When Ca16Zr15MoO48 (P-1, #2) is calculated with r2SCAN0 (remark: the magnetic order is undecided), the magnetic moment per atom is 0.03 μB/atom.